Computed values

crystal; space group; theory; min. optical phonon freq. at Γ (imag. as negative) [1/cm]
In3BN4; P3m1, No. 156; SevenNet-0 (machine-learned potential); -177.1